{"formula": "intermediate minimum on the potential energy surface for the gas-phase ligand exchange TaCl₅ + AlH(CH₃)₂ → TaHCl₄ + Al(CH₃)₂Cl", "case": "singlet state, old and new bonds both present", "xc": "PW6B95-D3(BJ)//ωB97X-D3(BJ)", "remark": "not checked against measurements", "298 K enthalpy referenced to the isolated reactants [kJ mol⁻¹]": -141.1}
{"formula": "prereaction complex for the ligand exchange AlH(CH₃)₂(g) + AlCl₃(g) → AlH(CH₃)Cl(g) + Al(CH₃)Cl₂(g)", "case": "singlet state", "xc": "ωB97M-V//ωB97X-D3(BJ)", "remark": "not checked against measurements", "298 K enthalpy referenced to the isolated reactants [kJ mol⁻¹]": -144.9}
{"formula": "product complex of the gas-phase reaction Hf(CH3O)(MeCp)2(CH3) + HOSiH2OSiH2OH → Hf(OSiH2OSiH2OH)(CH3O)(MeCp)(CH3) + MeCpH", "case": "singlet; second reactant: a molecular model of a pair of neighbouring silanols; surface modeled: silica; MeCpH: 1-methylcyclopentadiene", "xc": "r2SCAN-D4//ωB97X-D3(BJ)", "remark": "not checked against measurements", "298 K enthalpy referenced to the isolated reactants [kJ mol⁻¹]": -80.6}
{"formula": "the reactant complex of the gas-phase ligand exchange Zn(C2H5)2 + AlI3 → Zn(C2H5)I + Al(C2H5)I2", "case": "singlet", "xc": "PW6B95-D3(BJ)//ωB97X-D3(BJ)", "remark": "not checked against measurements", "298 K enthalpy referenced to the isolated reactants [kJ mol⁻¹]": -46.4}
{"formula": "reactant complex of the gas-phase abstraction Ru(EtCp)2 + H → Ru(cyclo[C(CHCH3)CHCHCHCH])(EtCp) + H2", "case": "doublet spin state", "xc": "r2SCAN-D4//ωB97X-D3(BJ)", "remark": "not checked against measurements", "298 K enthalpy referenced to the isolated reactants [kJ mol⁻¹]": -2.2}
{"formula": "product complex of the gas-phase silylation Cu(dmap)2 + SiH4 → Cu(SiH3)(dmap) + Hdmap", "case": "doublet; Hdmap: 1-dimethylamino-2-propanol, dmap: 1-dimethylamino-2-propoxide", "xc": "PW6B95-D3(BJ)//ωB97X-D3(BJ)", "remark": "not checked against measurements", "298 K enthalpy referenced to the isolated reactants [kJ mol⁻¹]": 16.4}
{"formula": "intermediate of the gas-phase ligand exchange Pt(MeCp)(CH3)3 + AlCl3 → Pt(CH3)3Cl + Al(MeCp)Cl2", "case": "singlet state, old and new bonds both present", "xc": "ωB97M-V//ωB97X-D3(BJ)", "remark": "not checked against measurements", "298 K enthalpy referenced to the isolated reactants [kJ mol⁻¹]": -88.9}
{"formula": "the reactant complex of the gas-phase protolysis TiI4 + (CH3)3CNH2 → Ti((CH3)3CNH)I3 + HI", "case": "singlet", "xc": "PBE0-D3(BJ)//ωB97X-D3(BJ)", "remark": "not checked against measurements", "298 K enthalpy referenced to the isolated reactants [kJ mol⁻¹]": -59.0}